{"formula": "otherwise hydrogen-covered silicon (110) surface", "case": "reaction Ga(CH3)3(g) → Ga(CH3)2* + CH3* (dissociative adsorption) at two top atoms that surface each other across a trough (bare Si and bare Si), 1.25 nm² cell", "xc": "r2SCAN+rVV10", "Ga-Si internuclear distance across the new bond in the optimized product structure [Å]": 2.42, "C-Si internuclear distance across the new bond in the optimized product structure [Å]": 1.90}